At the PBE level, the (111) surface of Co (space group Fm-3m) (12.2 Å film) shows a vacuum work function of 5.04 eV. Measurements on Co (fcc, Fm-3m) find a work function of 5 eV.

At the r2SCAN+rVV10 level, a nanosheet of ordered Sn₀.₅Ge₀.₅S₂ (space group P2/m, monoclinic) (layer count 1) shows a calculated band-gap energy of 1.23 eV.

According to PW91, the (110) surface of TiW4 (space group C2/m) (8.4 Å film) has a D(E) averaged from about 0.2 eV below to about 0.2 eV above EF of 0.855 states/eV per atom.

At the SevenNet-0 (machine-learned potential) level, Mg₂MnB₆ (space group C2/m, monoclinic) shows a bulk elastic modulus of 202 GPa.

According to PET-OMat-S (machine-learned potential), Ti₅MoN₆(100) surface (space group C2/m, monoclinic) (8.9 Å slab) has a surface energy of 2.40 J m⁻².

At the LAK level, a neutral Si vacancy (VSi) in A15 Cr₃Si (Si-rich case, periodic cell with 32 atoms) (remark: doubtful: it includes the strain energy of another functional's geometry) shows a formation energy of 3.87 eV.

At the r2SCAN+rVV10 level, ordered Mg₀.₅Zn₀.₅Se(11-20) surface (space group P3m1, trigonal) (8.2 Å slab) shows an E_vac − E_VBM of 6.35 eV.

According to PBE, hexagonal InN(11-20) surface (7.2 Å slab) has an E_vac − E_VBM of 5.36 eV.

According to MACE-MPA-0+D3(BJ) (machine-learned potential), a neutral In vacancy (VIn) in InAlO₃ (space group P6₃/mmc, hexagonal) (30-atom cell, μi = μi(pure element)) has a formation energy of 8.08 eV.

According to PBEsol, K₃SbS₄(001) surface (space group I-43m, cubic) (15.3 Å slab) has an average nearest-neighbor distance of 2.647 Å, a separation of the film's two opposite outermost atomic planes of 14.05 Å and a shortest interatomic distance d_min of 2.342 Å.

According to LDA, 2H-SiC(10-10) surface (space group P6₃mc, hexagonal) (hydrogen-terminated film, 8.0 Å thick) has an EA of 2.34 eV.

According to PBE, ZrSiO₄ (space group P321, trigonal) has an average ε∞ of 2.507, a mean long-wavelength refractive index of 1.583 and an optical anisotropy Δn (ne − no) of 0.012. As measured, ZrSiO4 (phase not stated) has an electronic permittivity of 3.8 (refractive index squared) and a refractive index of 1.96 (mean index). As measured, ZrSiO4 (zircon, I41/amd) has a size of the birefringence of 0.059 (at 589 nm, high type).

According to PET-OMat-S (machine-learned potential), CoNiSi4 (space group P4/mmm) has a V/N of 12.9 Å3/atom.

According to PBEsol, In₃N₂As (space group Imm2, orthorhombic) has a V/N of 18.8 Å3/atom.

According to r²SCAN, CoNi(11-20) surface (space group P-6m2, hexagonal) (6.1 Å slab) has a vacuum work function of 4.39 eV.

At the LDA level, a sheet of gamma-InSe (space group R3m) (3 layers) shows an energy of cleavage of 0.17 J m⁻².

At the MACE-MPA-0 (machine-learned potential) level, ordered Ga₀.₈Al₀.₂As(010) surface (space group Cm, monoclinic) (8.2 Å slab) shows a surface energy of 0.58 J m⁻².

According to PBE+D3(BJ), a sheet of BaSnF4 (space group P4/nmm) (2 layers) (remark: doubtful) has an avg. interlayer spacing of 10.86 Å.

According to PBE, SnGeSi₂O₈ (space group P1, triclinic) (remark: doubtful: it includes the strain energy of another functional's geometry) has a mixing energy relative to GeSiO₄ and SnSiO₄ in the Pc structure of 5.603 meV/atom.

According to r²SCAN, ordered In₀.₅Ga₀.₅N(010) surface (space group R-3m, rhombohedral) (7.9 Å slab) has a vacuum work function of 4.55 eV.

At the PBE+D3(BJ) level, a sheet of NbSSe (space group Pm) (1 layer) shows a vacuum work function of 5.77 eV.

According to PBE, Ni₃Al₄ (space group C2/m, monoclinic) has a V/N of 14.5 Å3/atom.

At the PBEsol level, HfNi4As2 (space group P42/mnm) shows a D(E) averaged from about 0.4 eV below to about 0.4 eV above EF of 0.692 states/eV per atom.

At the PET-OMat-S+D3(BJ) (machine-learned potential) level, Cd₂ZnCl₆ (space group C2/m, monoclinic) shows a ΔHf of -1.34 eV/atom.